[r2SCAN] La₆AgSn (space group I4/mmm): enthalpy of formation = -0.29 eV per atom
[r2SCAN] Fe₃Ni₂Pd₃ (space group Pmmm): closest Fe–Ni contact distance = 2.57 angstrom, closest Fe–Pd contact distance = 2.59 angstrom